Computed values

With r2SCAN+rVV10, we obtain for monoclinic WP$_2$Se$_7$ in #5 a magnetization M of 0.00 μB/atom.
With r²SCAN, we obtain for CrRu4 in R-3m a maximum local magnetic moment of 2.58 μB, a magnetization of 0.00 T, a magnitude of the spin polarisation P at the Fermi energy of 0.00 % and an energy of the lowest non-ferromagnetic order relative to the ferromagnetic state of -212 meV per magnetic atom.
With r²SCAN, we obtain for cubic BaLaTaVO$_6$ in #216 a formation enthalpy of -3.22 eV atom⁻¹.
With r2SCAN+rVV10, we obtain for V4SiAs4 in Pmmn a magnetization M of 0.01 μB/atom.
With r2SCAN+rVV10, we obtain for orthorhombic ScTiSbO$_6$ in #18 a magnetization M of 0.00 μB/atom.
With r2SCAN+U, we obtain for NaNiPO4 in Cc a formation enthalpy of -2.16 eV atom⁻¹.
Calculations on trigonal MnBe$_2$Sb in #156 with r2SCAN+rVV10 yield a maximum local magnetic moment of 3.53 μB, a magnetization of 0.00 T and a magnitude of the spin polarisation P at the Fermi energy of 11 %.
With r²SCAN, we obtain for Hf3O4H4 in P21/m a bulk modulus B$_0$ of 201 GPa.
Calculations on Pt3Zn5Sn2 in R-3m with r²SCAN yield a volume per atom of 17.6 A^3/atom.
With r²SCAN, we obtain for W2MoN5 in Cm a formation enthalpy of -0.32 eV atom⁻¹.
Calculations on orthorhombic BiCoGeO$_5$ in #55 with r2SCAN+U+rVV10 yield a formation enthalpy of -1.39 eV atom⁻¹.
Calculations on trigonal Ga2PdTe5Zn in P3m1 with r2SCAN+rVV10 yield a theoretical density of 6.09 g/cm³, a formation energy with respect to competing phases of 100 meV/atom, an energy of cohesion of 3.09 eV atom⁻¹ and a DOS at E$_F$ of 0.30 per eV per atom.
With r²SCAN, we obtain for hexagonal Ca$_5$V$_3$O$_{13}$ in #176 a calculated VBM–CBM gap of 1.92 eV.
With r2SCAN+DMFT at 600 K with a fixed double counting, paramagnetic, we obtain for tetragonal LiZr$_8$CoPd$_8$Pb$_8$ in #111 (double counting: fixed, bands: r2scan, kelvin: 600) an energy gap from paramagnetic DMFT of 0.0 eV, a maximum persistent local magnetic moment along one axis in the paramagnetic state (DMFT) of 0.98 μB and a largest single-axis instantaneous local moment from dynamical mean-field theory of 1.52 μB.
With r²SCAN, we obtain for SrGaO in P4/nmm a formation enthalpy of -1.77 eV atom⁻¹.
With r²SCAN, we obtain for orthorhombic Ni$_2$CrS$_4$ in #74 a shear elastic modulus of 42 GPa and a modulus of elasticity of 107 GPa.
Calculations on monoclinic ErO5SbZr in P21/c with r2SCAN+rVV10 yield a theoretical density of 7.04 g/cm³ and a formation energy with respect to competing phases of 23 meV/atom.
Calculations on hexagonal Ti$_4$GaB$_6$ in #187 with r²SCAN yield a theoretical density of 4.91 g/cm³, a formation energy with respect to competing phases of 7 meV/atom, an energy of cohesion of 6.34 eV atom⁻¹ and a DOS at E$_F$ of 0.18 per eV per atom.
With r²SCAN, we obtain for TeO2F2 in I41md a volume per atom of 12.2 A^3/atom.
With r²SCAN, we obtain for K3Ir2O6F3 in R-3c a maximum local magnetic moment of 0.89 μB and a magnetization of 0.32 T.
With r2SCAN+U, we obtain for ZnFe4GaO8 in R3m a bulk modulus B$_0$ of 188 GPa.
Calculations on tetragonal silver selenide in #129 with r2SCAN+rVV10 yield a calculated VBM–CBM gap of 0.00 eV. In experiments on Ag2Se (P212121), the band gap is 0.08 eV (293 K).
With HSE, we obtain for monoclinic Cs$_3$Ag$_2$AuBi$_2$ in #12 a calculated VBM–CBM gap of 1.61 eV.
Calculations on corundum-type indium oxide with r2SCAN+U yield a theoretical density of 7.23 g/cm³. As measured, it has a density of 7.31 g/cm³ (rhombohedral).